Simulation summary

compound & system & functional & remark & result \\
\hline
interstitial-type H defect near the interface of an orthorhombic Hf$_{0.5}$Zr$_{0.5}$O$_{2}$(100) layer on non-crystalline SiO$_{2}$ & 6.4 Å from interface 1 in a-SiO$_{2}$, bonded to 1 O for q = +1 and to 1 Si for q = -1 & HSE06 & one site in one model; a metastable level; the H stays a proton, with its electrons on the stack's own atoms; its depth differs with its charge; this method missed its lab check & thermodynamic transition level (0/-1) with respect to the valence band maximum of orthorhombic Hf$_{0.5}$Zr$_{0.5}$O$_{2}$ 3.80 eV; E$_{C}$ − ε(0/-1) for orthorhombic Hf$_{0.5}$Zr$_{0.5}$O$_{2}$ 1.76 eV; (0/-1) charge transition level above the a-SiO$_{2}$ VBM 4.22 eV; (0/-1) charge transition level below the CBM of amorphous SiO$_{2}$ 3.25 eV \\
interstitial-type H defect near the interface of an orthorhombic Hf$_{0.5}$Zr$_{0.5}$O$_{2}$(100) layer on non-crystalline Al$_{2}$O$_{3}$ & d = 1.4 Å from interface 1 into a-Al$_{2}$O$_{3}$, bonding: 1 O (q = +1), 1 Hf + 1 Zr (q = -1) & HSE06 & one site in one model; a metastable level; the H stays a proton, with its electrons on the stack's own atoms; its depth differs with its charge; this method missed its lab check & thermodynamic transition level (+1/0) with respect to the valence band maximum of orthorhombic Hf$_{0.5}$Zr$_{0.5}$O$_{2}$ 5.24 eV; E$_{C}$ − ε(+1/0) for orthorhombic Hf$_{0.5}$Zr$_{0.5}$O$_{2}$ 0.32 eV; (+1/0) charge transition level above the a-Al$_{2}$O$_{3}$ VBM 4.86 eV; (+1/0) charge transition level below the CBM of amorphous Al$_{2}$O$_{3}$ 0.58 eV; thermodynamic transition level (0/-1) with respect to the valence band maximum of orthorhombic Hf$_{0.5}$Zr$_{0.5}$O$_{2}$ 3.35 eV; E$_{C}$ − ε(0/-1) for orthorhombic Hf$_{0.5}$Zr$_{0.5}$O$_{2}$ 2.22 eV \\